amorphous InGaZnO4 of low density (5.24 g/cm³), O atom (bonded to 2 In and 2 Ga; to 1 In and 2 Ga without the defect; 2.50 Å from the defect) at interstitial H (charge -1; as H on metal; nearest metals Ga at 1.6 Å, In at 2.0 Å, Ga at 2.9 Å, Ga at 3.1 Å and Ga at 3.1 Å) | r2SCAN (remark: such values missed their lab check; a learned potential made the glass; usually not the lowest form at this charge) | NQCC C_Q for ¹⁷O -2.02 MHz | ηQ 0.39
amorphous SiO2 with 4.1 OH per nm², reaction Ru(chd)(CO)3 → Ru(chd)(CO)2* + CO (Ru(chd)(CO)3 = tricarbonyl(1,3-cyclohexadiene)ruthenium) at a full inhibitor layer of bis(dimethylamino)dimethylsilane (bound by SiMe2(NMe2)2 + H* → SiC4H12N* + C2H7N; 2.1 per nm²), less one molecule per cell,, 1.45 nm² cell, gas at 10 Pa | transition-state theory on r²SCAN+rVV10 (remark: not checked against measurements; one patch of a glass that a learned potential made; the reference layer relaxed to a lower form; the slab has a lower form; with estimated vibrations) | lg(r_net / s⁻¹) per site, competing pathways excluded, T = 150 °C -12.0 | lg(r_net / s⁻¹) per site, competing pathways excluded, T = 250 °C -9.7 | lg(r_net / s⁻¹) per site, competing pathways excluded, T = 350 °C -8.1